Calculated properties

Within r²SCAN+rVV10, TiSnCl6 (#12) is found to have an energy above the ground-state hull of 45 meV atom⁻¹, a cohesive energy (E_coh) of 3.63 eV atom⁻¹, a crystallographic density D_x of 3.04 g/cc and a ΔE_f with SOC of -1.594 eV atom⁻¹.

YbNiSi2 (#63) was studied in r2SCAN, where its Drude plasma energy ħΩ_p equals 4.20 eV, its root-mean-square Fermi velocity equals 4.36 ×10⁵ m/s, its interconnect figure of merit ρλ equals 12.6 ×10⁻¹⁶ Ω m², its minimum plasma energy ħω_p equals 3.24 eV, its maximum plasma frequency equals 4.76 eV and its product of bulk resistivity and mean free path (ρ_0λ) along the optimal axis equals 10.1 ×10⁻¹⁶ Ω m².

ScHfZnAl (#216) was studied in r2SCAN, where its average QTAIM charge of Sc equals 1.37 e, its average QTAIM charge of Hf equals 0.75 e, its average QTAIM charge of Zn equals -0.98 e and its average QTAIM charge of Al equals -1.13 e.

Within r2SCAN, SrCaCuAs2 (#36) is found to have a mean atomic volume of 24 Å³/atom.

Y6UO12 (R-3) was studied in r2SCAN, where its per-atom electron population of the occupied O(2p) states equals 4.8 and its O 2p-band center vs. VBM (occupied states) equals -1.70 eV.

Within r2SCAN, LaPdGa3Ge (#107) is found to have a germanium 4p density of states at the Fermi energy per eV per germanium atom of 0.30.

YMnCo3B (#191) was studied in r2SCAN, where its second-order elastic constant C11 equals 176 GPa, its second-order elastic constant C12 equals 142 GPa, its second-order elastic constant C13 equals 74.2 GPa, its second-order elastic constant C33 equals 265 GPa and its second-order elastic constant C44 equals 79.6 GPa.

NaCm(SO4)2 (P-1) was studied in r2SCAN, where its mean atomic volume equals 13 Å³/atom.

B1 YN was studied in r2SCAN, where its average QTAIM charge of Y equals 1.97 e and its average QTAIM charge of N equals -1.97 e.

Within r2SCAN, MgPd2Ga (#63) is found to have a density of states at the Fermi level of 0.35 per eV per atom.

Within r²SCAN+rVV10, C6H4BrHgNO2 (#15) is found to have a B/G of 2.46, a longitudinal acoustic velocity of 2.75 km s⁻¹, a transverse sound velocity of 1.41 km s⁻¹, a mean acoustic wave velocity of 1.58 km s⁻¹, a characteristic Debye temperature Θ of 204 K and a minimal lattice thermal conductivity (k_min) of 0.58 W/m-K.

C16H17ClO2Sn (#9) was studied in HSE06, where its computed band gap equals 5.4 eV.